First-principles data

compound & symmetry & system & method & remark & highest zone-center phonon frequency [cm-1] \\
\hline
Hf3PtSe8 & P-3m1 & +0.8% biaxial strain in the (0001) plane & r2SCAN+D3(BJ) & without LO-TO splitting & 232 \\
indium cobalt fluoride (InCoF$_6$) & No. 148 & - & DFT (PBEsol) & without LO-TO splitting & 581 \\
TaHfInC & P-6m2 & - & HSE06 hybrid DFT & without LO-TO splitting & 649 \\
B$_2$Al$_4$P$_5$As & No. 156 & - & SevenNet-0 (machine-learned potential) & without LO-TO splitting & 598 \\
magnesium carbide (Mg$_2$C) & No. 225 & +1.5% (001) biaxial strain & SevenNet-0+D3(BJ) (machine-learned potential) & without LO-TO splitting & 498 \\
Pb3CdSnS5 & R3m & +1% uniaxial strain along [0001], other dimensions held & PET-OMat-S (machine-learned potential) & without LO-TO splitting & 239 \\
K$_3$O$_4$Cl & No. 139 & - & DFT (PBEsol) & without LO-TO splitting & 1206 \\
Mg-Y-Al compound MgY$_2$Al$_7$ & No. 115 & - & PET-OMat-S (machine-learned potential) & without LO-TO splitting & 407 \\
titanium chloride (TiCl$_4$) & No. 121 & - & rVV10 & without LO-TO splitting & 463 \\
HfVP & P-62m & - & MACE-MPA-0 (machine-learned potential) & without LO-TO splitting & 434 \\
Li$_2$Na$_2$Cs$_4$TeSe$_3$ & No. 42 & - & r2SCAN meta-GGA & without LO-TO splitting & 282 \\
magnesium cadmium mercury telluride (Mg$_2$Cd$_2$HgTe$_5$) & No. 44 & +1.6% (100) biaxial strain & r2SCAN meta-GGA & without LO-TO splitting & 244 \\
Al$_3$NPAs & No. 156 & - & r2SCAN meta-GGA & without LO-TO splitting & 714 \\
Al$_7$P$_2$As$_2$Sb$_3$ & No. 160 & - & DFT (PBEsol) & without LO-TO splitting & 433 \\
potassium tantalum niobium oxide (K$_4$Ta$_3$NbO$_{12}$) & No. 229 & - & r2SCAN+D3(BJ) & without LO-TO splitting & 901 \\
Pb6CdSTe6 & R3m & -1.5% biaxial strain in the (0001) plane & DFT (PBEsol) & without LO-TO splitting & 191 \\